DFT results

rutile stannic oxide, silver substituting for tin, charge +1, atom: Sn with 6 O at 2.05 to 2.08 Å, 3.2 Å from the defect; r2SCAN ΔSCF (remark: such values missed their lab check, which had only other elements); binding-energy shift of the Sn 3d photoemission peak from its position in the defect-free material 0.27 eV; Sn 3d BE shift due to initial-state effects, relative to the perfect lattice 0.35 eV; final-state relaxation contribution to the Sn 3d BE shift from the perfect-lattice value -0.08 eV